Simulation summary

r2SCAN+rVV10 run on Cs5AuSeI2 (space group P4/nmm, tetragonal) finished: mass of iodine liberated in step 1 relative to initial sample mass = 4.8 %
r2SCAN+rVV10 run on LiHfI4 (space group P-1) finished: mass of iodine liberated in step 1 relative to initial sample mass = 54.9 %